When Pd₆NbTe (P4/mmm) is calculated with r²SCAN, the unscreened free-electron (Drude) plasma energy is 3.90 eV, the first (lowest) plasmon energy is 11.98 eV, the solar absorptance of an opaque sample is 41 %, the VLT (10 nm film) is 16 %, the width of the energy range where the principal components of Re ε differ in sign is 0.00 eV and the mean imaginary part of the interband dielectric function from 800 to 2500 nm is 34.
We ran r²SCAN on GaCu₄Sr₂Ge₃ (P4̄m2) and found that its G-modulus is 42.8 GPa, its modulus of elasticity is 109 GPa, its negative ratio of transverse to axial strain is 0.27, its crystallographic density D_x is 6.49 g/cm^3, its bulk modulus −V(∂P/∂V) is 78.9 GPa and its A^U is 0.40.
We ran r²SCAN on Sc4IrAg (F-43m) and found that its real part of the dielectric function at 633 nm is 1.7 and its ε″(633 nm) is 28.
When Ni14PtGe (Amm2) is calculated with r²SCAN, the site-projected magnetic moment of Pt is 0.19 μB.
We ran r²SCAN on AlZn₂Pt₂RhZr₃ (Amm2) and found that its imaginary part of the interband dielectric function at 3 eV is 15 and its imaginary part of the interband dielectric function at 5 eV is 9.5.
We ran r²SCAN on CaSc3S4 (Cmmm) and found that its imaginary part of the interband dielectric function at 0.5 eV is 36, its imaginary part of the interband dielectric function at 0.75 eV is 9.7, its imaginary part of the interband dielectric function at 1 eV is 3.8, its imaginary part of the interband dielectric function at 1.25 eV is 2.4, its imaginary part of the interband dielectric function at 1.5 eV is 1.8 and its imaginary part of the interband dielectric function at 2 eV is 1.4.
When Sc7Rh2S2 (Imm2) is calculated with r²SCAN, the Sc 3d PDOS per atom integrated over occupied states is 1.8, the mean energy of the filled scandium 3d states measured from the Fermi level is -1.89 eV, the Rh 4d PDOS per atom integrated over occupied states is 8.4, the mean energy of the filled rhodium 4d states measured from the Fermi level is -2.94 eV, the S 3p PDOS per atom integrated over occupied states is 4.8 and the mean energy of the filled sulfur 3p states measured from the Fermi level is -5.19 eV.
When IrCo₃Sb₁₂ (R3̄) is calculated with r2SCAN shifted to the HSE06 gap+SOC, the n(E ⊥ c) at 589 nm is 5.69 and the refractive index at 589 nm for light polarized along c is 5.80.
We ran HSE on Rb2Tl3OsO6 (C2/m) and found that its theoretical electronic band gap is 0.28 eV.
We ran r²SCAN on ScGaGe (Cmmm) and found that its partial DOS of Sc 3d states at E_F per eV and Sc atom is 0.63, its partial DOS of Ga 4s states at E_F per eV and Ga atom is 0.044, its partial DOS of Ga 4p states at E_F per eV and Ga atom is 0.32, its partial DOS of Ge 4s states at E_F per eV and Ge atom is 0.048 and its partial DOS of Ge 4p states at E_F per eV and Ge atom is 0.19.
When IrNiSc₂ (Fm3̄m) is calculated with r²SCAN (remark: metallic, and in good metals electrons carry most of the heat), the B/G ratio is 2.76, the longitudinal speed of sound is 4.99 km s⁻¹, the transverse elastic wave velocity v_t is 2.46 km s⁻¹, the v_m is 2.77 km s⁻¹, the Θ_D is 326 K and the theoretical minimum κ_L is 0.86 W m-1 K-1.
We ran r2SCAN shifted to the HSE06 gap on GaIn₅S₇ (P2₁/m) and found that its static refractive index n(0) is 2.84, its high-frequency relative permittivity is 8.05, its refractive index at 589 nm is 3.18, its birefringence Δn at long wavelengths is 0.047, its birefringence (λ = 589 nm) is 0.124 and its direct optical absorption onset E_onset at 1 μm⁻¹ is 1.73 eV.
We ran r²SCAN on Sr2Mg2Ni15 (R-3m) and found that its mean atomic volume is 13.3 Å³/atom.
When CaLaRu2Si4 (Pm) is calculated with r²SCAN, the G-modulus is 60.5 GPa, the modulus of elasticity is 155 GPa, the negative ratio of transverse to axial strain is 0.28, the crystallographic density D_x is 5.51 g/cm^3, the bulk modulus −V(∂P/∂V) is 120 GPa and the A^U is 0.46.
We ran r2SCAN+rVV10 shifted to the HSE06 gap on CdNa₃K₃Cl₈ (R3̄m) and found that its static refractive index n(0) is 1.60, its high-frequency relative permittivity is 2.55, its refractive index at 589 nm is 1.62, its birefringence Δn at long wavelengths is 0.002, its birefringence (λ = 589 nm) is 0.002 and its Abbe's number is 46.
When MnLaF₅ (C2/c) is calculated with r2SCAN+U, the La 5d PDOS per atom integrated over occupied states is 0.9, the VBM-referenced center of mass of the occupied La 5d partial DOS is -4.80 eV, the La 4f PDOS per atom integrated over occupied states is 0.2, the VBM-referenced center of mass of the occupied La 4f partial DOS is -4.09 eV, the Mn 3d PDOS per atom integrated over occupied states is 5.1 and the VBM-referenced center of mass of the occupied Mn 3d partial DOS is -1.75 eV.